Simulation summary

At the LAK on r2SCAN geometries level, an O atom (bonded to 3 In and 1 Ga; to 4 In without the defect; 3.07 Å from the defect) at interstitial H (charge -1; as a hydroxyl; nearest metals In at 2.5 Å, In at 2.5 Å, In at 2.6 Å, In at 2.8 Å and In at 3.2 Å) in amorphous In-Ga mixed oxide with a molar In-to-Ga ratio of 3:1 (remark: such values missed their lab check; a learned potential made the glass; metals trap two of the electrons, and in HSE06 such forms are almost never as stable as charge +1; includes a lasting rearrangement of the glass) shows a ¹⁷O quadrupolar coupling constant C_Q of -3.15 MHz.

At the r2SCAN+rVV10 level, one N atom on free-standing monolayer h-BN with a four-atom hole (one N and its three neighbours) (where it lands) (remark: bonds of the sheet break open) shows an absolute height relative to the sheet midplane of 0.00 angstrom, a QTAIM charge of N of 0.07 e, a μ_N (PAW sphere) of 0.00 μB, a shortest distance from the guest N to the sheet's N of 1.31 Å, a displacement of the most displaced sheet atom of 0.37 angstrom and a total magnetic moment μ_tot (spin contribution) of 1 μB.

At the LAK on r2SCAN geometries level, an In atom (bonded to 6 O; 3.68 Å from the defect) at an O vacancy holding two H (charge 0; as two H on metals; the missing O was bonded to 2 In and 2 Zn; nearest metals Zn at 2.0 Å, In at 2.1 Å, Zn at 2.5 Å, In at 2.7 Å and In at 3.4 Å) in amorphous In-Zn mixed oxide with a molar In-to-Zn ratio of 1:1 (remark: such values missed their lab check, which had only other elements; a learned potential made the glass; the structure isn't a minimum in HSE06; the sign means little, as η is near 1) shows a C_Q (e²qQ/h) of ¹¹⁵In of -36 MHz.

According to DD-r2SCAN + one-dimensional multiphonon theory with HSE06 coupling, the point defect v_Ti in rutile titanium(IV) oxide (P4_2/mnm, tetragonal) (net spin 1 μB at charge -3 and 0 μB at charge -4) (remark: one charge is never the lowest (negative U); depends on the cell's size; the host also self-traps holes; from an extrapolated curve; other routes probably dominate; such values missed their lab check badly, and real capture can be far faster) has a hole trapping cross-section at 300 K, direct multiphonon mechanism, trap charge -4 before capture of 1.5e-16 cm².

At the ωB97M-V//r2SCAN+rVV10 level, the ligand transfer F* + Ga(CH3)3 → CH3* + GaF(CH3)2, which hands CH3 to a top Hf atom (originally bonded to 6 F) on HfF4(100) (1.52 nm² cell) (remark: not checked against measurements) shows an energy of the most stable bound state found, relative to the separated reactants of -1.32 eV and an energy change from the most tightly bound state found to the separated products of 2.24 eV.

According to PBE0-D3(BJ)//ωB97X-D3(BJ), the product complex of the gas-phase silylation Ir(EtCp)(CO)2 + SiH4 → Ir(SiH3)(CO)2 + EtCpH (singlet; EtCpH: 1-ethylcyclopentadiene) (remark: not checked against measurements) has a ΔH_298 with respect to the isolated reactants of -37.6 kJ mol⁻¹.

According to r²SCAN, an In atom (bonded to 4 O and 1 H; to 5 O without the defect; 1.86 Å from the defect) at interstitial H (charge -1; as H on metal; nearest metals Zn at 1.6 Å, In at 1.9 Å, Ga at 2.8 Å, In at 2.9 Å and Ga at 3.0 Å) in amorphous phase of In-Ga-Zn-O with 4:1:1 cation stoichiometry (remark: not checked against measurements; a learned potential made the glass; usually not the lowest form at this charge; includes a lasting rearrangement of the glass; without the cell's charged background, about 0.2 eV higher per unit of positive charge; with the core hole its sign may differ) has an initial-state contribution to the In 1s binding energy shift from the average over In atoms in the defect-free film of 0.23 eV and an initial-state ΔBE(In 1s) vs. the same atom without the defect of 0.42 eV.

At the r2SCAN+rVV10 level, rock salt AlN with Mg on 6.25% of the cation sites and Mo on 2.08% of the cation sites (stress-free, one quasi-random Al44Mg3MoN48 cell) shows a N effective coordination number of 5.9 and an average bond length of N of 2.027 angstrom.